PBEsol ΔSCF on r2SCAN geometries predicts that the Cu–As complex (Cu_Ga–As_Ga) in zinc-blende GaAs (charge 0, atom: As with 1 Cu at 2.36 Å and 3 Ga at 2.41 to 2.42 Å, 2.4 Å from the defect) (remark: such values missed their lab check; one k-point can split like atoms by about 0.3 eV) has a core-level As 3d binding-energy shift (relative to the perfect crystal) of -0.43 eV.